Ba5Fe2RuO10 (space group I4/mmm, no. 139)
functional: PBE+U
lattice parameter a: 5.587 Å
lattice parameter c: 19.11 Å